Simulation summary

| formula | symmetry | case | method | result |
|---|---|---|---|---|
| AuGa | Pnma, #62 | (0 1 1) face, slab: large | DFT-r2SCAN | r²SCAN adsorption energy of H -0.10 eV; energy of adsorption of CO (r²SCAN meta-GGA) -0.24 eV; difference in adsorption energy (H minus CO) at the r2SCAN level 0.14 eV |
| mercury (Hg) | R-3m, #166 | - | DFT-r2SCAN | ΔH_f 0.0 eV per atom |